Simulation summary

YAgOSe (R-3m), (11-20) surface, 9.9 Å film
functional: DFT-PBEsol
ionization potential: 4.93 eV

ordered GaSe0.75S0.25 (Cm), sheet, 2-layer stack
functional: HSE06@PBE
remark: doubtful
ionization potential: 6.10 eV

Sc4C2SSe (P-6m2), (11-20) surface, 3.4 Å film
functional: HISS+SOC
remark: doubtful: this k-mesh is coarse for a metal
ionization potential: 4.91 eV

Sn5 Sr1 Te6 (C2/m), (010) surface plane, film 13.5 angstroms in thickness
functional: DFT-PBEsol
ionization potential: 4.69 eV

Ag2 S2 Se1 Sn1 (Cmc2_1), (100) surface plane, film 6.1 angstroms in thickness
functional: DFT-HSE06
ionization potential: 6.43 eV

cesium diiodobromide (CsI2Br) (Pnma), (001) surface plane, film 4.8 angstroms in thickness
functional: DFT-r2SCAN
ionization potential: 6.32 eV

Cr1 H6 K2 Na1 (Fm-3m), (110) surface plane, film 8.5 angstroms in thickness
functional: GAM
ionization potential: 4.30 eV

laurionite-type BaHOCl, (010) surface plane, film 7.1 angstroms in thickness
functional: DFT-r2SCAN
ionization potential: 5.71 eV

Ag1 S1 Sb1 (Pnma), (100) surface plane, film 18.5 angstroms in thickness
functional: r2SCAN+D3(BJ)-ATM
ionization potential: 4.79 eV

MgCN2 (R-3m), (11-20) surface, 4.9 Å film
functional: BLYP
ionization potential: 4.90 eV

Al1 Cs1 Se2 (Ama2), (110) surface plane, film 13.8 angstroms in thickness
functional: DFT-r2SCAN
ionization potential: 5.16 eV

B2 Ba2 Co1 O6 (C2/m), (100) surface plane, film 4.2 angstroms in thickness
functional: r2SCAN+rVV10
remark: not the ground state
ionization potential: 3.22 eV

Bi2 Ca1 S4, neutral missing S atom (6-fold site) in a sheet, 28-atom supercell
functional: r2SCAN+D3(BJ)-ATM
remark: doubtful
ionization potential: 5.32 eV

tungsten dinitride (WN2) (P6_422), (10-11) surface plane, film 7.9 angstroms in thickness
functional: DFT-r2SCAN
ionization potential: 5.71 eV

In2TeS (Pmn21), (110) surface, 15.6 Å film
functional: rMS-RPBEl
ionization potential: 4.84 eV

Cu1 Se3 Tl1 Zr1 (Cmcm), (110) surface plane, film 11.0 angstroms in thickness
functional: DFT (LDA)
ionization potential: 5.20 eV

strontium tellurate (SrTeO4) (P2/c), (010) surface plane, film 12.1 angstroms in thickness
functional: DFT-r2SCAN
ionization potential: 5.81 eV

Zr5Te4 (I4/m), (001) surface, 3.8 Å film
functional: DFT (LDA)
ionization potential: 3.74 eV

LaCoC2 (Amm2), (110) surface, 11.8 Å film
functional: DFT-r2SCAN
ionization potential: 2.98 eV

TlNO2 (P3121), (10-10) surface, 15.9 Å film
functional: HSE12s
remark: doubtful: the cells may differ in a second way, such as a distortion that only some of them made, so their differences needn't come from the stated change
ionization potential: 6.25 eV

K1 Na1 Rb1 Sb1 (F-43m), (110) surface plane, film 8.6 angstroms in thickness
functional: DFT-HSE06
ionization potential: 2.39 eV

ordered Hf0.5Zr0.5S2 (C2/m), sheet, 2-layer stack
functional: HISS
ionization potential: 7.47 eV

UO3 (P212121), (100) surface, 13.0 Å film
functional: DFT-r2SCAN
ionization potential: 7.18 eV

Cs2ScAgF6 (Fm-3m), (110) surface, 12.6 Å film
functional: DFT-PBEsol
ionization potential: 6.04 eV

Cl6 Mn1 Sn1 Tl2 (R-3), (11-20) surface plane, film 11.1 angstroms in thickness
functional: HISS
remark: not the ground state
ionization potential: 6.70 eV

Ga3NPSb (P3m1), (11-20) surface, 3.7 Å film
functional: DFT (LDA)
ionization potential: 5.42 eV

Cd2 Cs2 Sn1 Te4 (C2/m), (010) surface plane, film 7.0 angstroms in thickness
functional: MS-PBEl
ionization potential: 2.97 eV

Pd3NiSe8 (C2/m), sheet, 1 layer
functional: DFT (LDA)
ionization potential: 5.48 eV

Cl3 Tl1 Zn1 (C2/m), (001) surface plane, film 4.9 angstroms in thickness
functional: vdW-DF3-opt1
ionization potential: 7.28 eV

ordered Cs0.2Rb0.8F (C2/m), (100) surface plane, film 5.8 angstroms in thickness
functional: DFT-r2SCAN
ionization potential: 5.17 eV

ordered Hg0.5Zn0.5O (I-42d), (110) surface plane, film 3.5 angstroms in thickness
functional: DFT-r2SCAN
ionization potential: 6.36 eV

ordered Hf0.5Ti0.5Te2 (Imma), (110) surface plane, film 5.5 angstroms in thickness
functional: DFT-HSE06
ionization potential: 5.42 eV